DFT results

According to vdW-DF2, a (100)-oriented ZrIrSi surface (space group Pnma) (13.0 Å thick film) (remark: doubtful: it includes the strain energy of another functional's geometry) has a surface energy of 2.28 J/m2.